Calculated properties

IrO2 (iridium(IV) oxide) (space group P42/mnm), interstitial fluorine diffusion | PBEsol on rescaled r2SCAN geometries (remark: not checked against measurements) | diffusion barrier along [001] without ZPE correction: 0.32 eV | ZPE-corrected migration barrier in the [001] direction (ZPE from r2SCAN): 0.29 eV
Ru (elemental ruthenium) (space group P63/mmc), interstitial nitrogen diffusion | r2SCAN+rVV10 on rescaled r2SCAN geometries (remark: the same calculation in r2SCAN missed its lab check on diffusivities) | diffusion barrier along [001] without ZPE correction: 1.04 eV | ZPE-corrected migration barrier in the [001] direction (ZPE from r2SCAN): 1.04 eV
CuAl2 (copper dialuminide) (space group I4/mcm), interstitial helium diffusion | r2SCAN+rVV10 on rescaled r2SCAN geometries (remark: not checked against measurements) | diffusion barrier along [001] without ZPE correction: 0.64 eV | ZPE-corrected migration barrier in the [001] direction (ZPE from r2SCAN): 0.62 eV
TaN (tantalum(III) nitride) (space group P-6m2), interstitial hydrogen diffusion | r2SCAN (remark: not checked against measurements) | diffusion barrier along [001] without ZPE correction: 1.79 eV | ZPE-corrected diffusion barrier along [001]: 1.68 eV